First-principles data

Within DFT (r2SCAN), orthorhombic ScTi<sub>2</sub>P (Cmcm) is found to have an average atomic basin volume of scandium from Bader analysis of 12.4 Å³, an average atomic basin volume of titanium from Bader analysis of 16.4 Å³ and an average atomic basin volume of phosphorus from Bader analysis of 23.2 Å³. hexagonal YHfNi<sub>2</sub>As<sub>2</sub> (P6<sub>3</sub>/mmc) was studied in DFT (r2SCAN), where its average atomic basin volume of yttrium from Bader analysis equals 15.2 Å³, its average atomic basin volume of hafnium from Bader analysis equals 13.1 Å³, its average atomic basin volume of nickel from Bader analysis equals 14.3 Å³ and its average atomic basin volume of arsenic from Bader analysis equals 22.1 Å³.